Simulation summary

compound  system  theory  remark  result
Si(110) surface with each topmost Si atom capped by one hydrogen atom  tricarbonyl(2,3-dimethylbutadiene)ruthenium adsorbed, 1.25 nm² surface unit cell  transition-state theory on ωB97M-V//r²SCAN+rVV10  not checked against measurements  log10 of the molecular desorption rate constant in s⁻¹ at 150 °C 12.5
clean copper (111) surface  bis(ethylcyclopentadienyl)ruthenium adsorbed on a full inhibitor layer of butylphosphonic acid (bound by BuPO3H2 → PC4H10O3* + ½ H2; 5.4 per nm²), less one molecule per cell,, 1.48 nm² surface unit cell  transition-state theory on r²SCAN+rVV10  not checked against measurements; the reference layer relaxed to a lower form; with estimated vibrations  log10 of the molecular desorption rate constant in s⁻¹ at 150 °C 12.6
amorphous HfO$_2$ with 6.7 OH per 100 Å² of surface  HfCl4 adsorbed on a full inhibitor layer of pivalic acid (bound by tBuCOOH + OH* → C5H9O2* + H2O; 3.3 per nm²), 1.19 nm² surface unit cell  transition-state theory on optB88-vdW//r²SCAN+rVV10  not checked against measurements; it binds more strongly between the inhibitors; one patch of a glass that a learned potential made; rates may be too high at low temperature; with estimated vibrations  log10 of the molecular desorption rate constant in s⁻¹ at 150 °C 10.7; log10 of the molecular desorption rate constant in s⁻¹ at 250 °C 11.9; log10 of the molecular desorption rate constant in s⁻¹ at 350 °C 12.6
clean tungsten (110) surface  H2 adsorbed on a full inhibitor layer of C6H6 (bound by C6H6 → C6H5* + ½ H2; 2.7 per nm²), 1.48 nm² surface unit cell  transition-state theory on optB88-vdW//r²SCAN+rVV10  r2SCAN+rVV10 missed its lab check on layers' densities and losses  log10 of the molecular desorption rate constant in s⁻¹ at 150 °C 12.9; log10 of the molecular desorption rate constant in s⁻¹ at 250 °C 13.0; log10 of the molecular desorption rate constant in s⁻¹ at 350 °C 13.0; log10 of the molecular desorption rate constant in s⁻¹ at 450 °C 12.9
amorphous SiO$_2$ with 4.1 OH per 100 Å² of surface  Co(CO)3(NO) adsorbed on a full inhibitor layer of (dimethylamino)trimethylsilane (bound by SiMe3(NMe2) + H* → SiC3H9* + C2H7N; 2.8 per nm²), 1.45 nm² surface unit cell  transition-state theory on r²SCAN+rVV10  not checked against measurements; one patch of a glass that a learned potential made; the slab has a lower form; with estimated vibrations  log10 of the molecular desorption rate constant in s⁻¹ at 150 °C 12.4
clean TiN (100) facet  Mo(CO)6 adsorbed on a full inhibitor layer of pyridine (bound by pyridine → C5H4N* + ½ H2; 4.5 per nm²), less one molecule per cell,, 1.78 nm² surface unit cell  transition-state theory on rev-vdW-DF2//r²SCAN+rVV10  not checked against measurements; its electronic state is in doubt; with estimated vibrations  log10 of the molecular desorption rate constant in s⁻¹ at 150 °C 12.6
a-MoO$_3$ surface (4.1 OH nm⁻²) representing the native oxide of molybdenum  H2 adsorbed on a full inhibitor layer of butylphosphonic acid (bound by BuPO3H2 + OH* → PC4H10O3* + H2O; 3.4 per nm²), 1.46 nm² surface unit cell  transition-state theory on HSE06-D3(BJ)//r²SCAN+rVV10  r2SCAN+rVV10 missed its lab check on layers' densities and losses; one patch of a glass that a learned potential made; the reference surface relaxed to a lower form  log10 of the molecular desorption rate constant in s⁻¹ at 150 °C 12.7; log10 of the molecular desorption rate constant in s⁻¹ at 250 °C 12.7; log10 of the molecular desorption rate constant in s⁻¹ at 350 °C 12.7; log10 of the molecular desorption rate constant in s⁻¹ at 450 °C 12.7
clean ruthenium (0001) surface  tricarbonyl(trimethylenemethane)ruthenium adsorbed on a full inhibitor layer of 1,3-diisopropylimidazol-2-ylidene (bound by IiPr → C9H15N2* + ½ H2; 1.9 per nm²), 1.57 nm² surface unit cell  transition-state theory on optB88-vdW//r²SCAN+rVV10  not checked against measurements; with estimated vibrations  log10 of the molecular desorption rate constant in s⁻¹ at 150 °C 11.9; log10 of the molecular desorption rate constant in s⁻¹ at 250 °C 13.0
amorphous WO3 with 4.1 OH per nm² (a model of tungsten's native oxide), carrying the product of Mo(C6H6)2 → Mo(C6H6)* + C6H6  H2 adsorbed, 1.46 nm² surface unit cell  transition-state theory on optB88-vdW//r²SCAN+rVV10  not checked against measurements; one patch of a glass that a learned potential made; the precursor's own reaction is doubtful  log10 of the molecular desorption rate constant in s⁻¹ at 150 °C 12.7; log10 of the molecular desorption rate constant in s⁻¹ at 250 °C 12.8; log10 of the molecular desorption rate constant in s⁻¹ at 350 °C 12.9; log10 of the molecular desorption rate constant in s⁻¹ at 450 °C 12.9